Computed values

Ga<sub>4</sub>TeSe<sub>3</sub> (P3m1)
functional: DFT (LDA)
heat of formation: -0.49 eV/atom

AlGaNP (P3m1), -3% uniaxial strain along [11-20], other dimensions held
functional: DFT (PBEsol)
lowest ω<sub>opt</sub>(Γ) (< 0 if imaginary): 106.1 cm-1

PbMgCd<sub>2</sub> (P6<sub>3</sub>/mmc)
functional: DFT (PBEsol)
remark: doubtful: the k-mesh, or the interpolation on it, may be too coarse
D(E) averaged from about 0.2 eV below to about 0.2 eV above E<sub>F</sub>: 0.333 states/eV per atom

trigonal Ga4S2SeTe (P3m1)
functional: optB88-vdW
remark: doubtful: the gap is so narrow that the bands may be crossed or inverted
theoretical bandgap: 0.14 eV

BaSnGe3O9 (P-6c2), at 8 GPa
functional: HSE06@PBE
theoretical bandgap: 5.21 eV

Ti<sub>2</sub>ThO<sub>6</sub> (C2/c), -0.5% uniaxial strain along [010]
functional: DFT (r2SCAN)
average electron effective mass: 2.96 m_0

ReSSe (P6<sub>3</sub>mc)
functional: PBE+D3(BJ)
D(E) averaged from about 0.2 eV below to about 0.2 eV above E<sub>F</sub>: 0.719 states/eV per atom
VRH shear modulus G: 33.42 GPa
E<sub>VRH</sub>: 83.48 GPa
elastic stiffness constant C<sub>11</sub>: 141.9 GPa
elastic stiffness constant C<sub>12</sub>: 9.88 GPa
elastic stiffness constant C<sub>13</sub>: 36.91 GPa

MoHfN<sub>2</sub> (P-6m2), at 6 GPa
functional: DFT (PBEsol)
cell parameter a: 2.908 Å
unit-cell edge length c: 5.740 Å
mass density: 11.95 g/cc
average nearest-neighbor distance ⟨d<sub>NN</sub>⟩: 2.177 Å
minimum distance from N to its nearest neighbors: 2.144 Å
longest N–neighbour distance in the first coordination sphere: 2.276 Å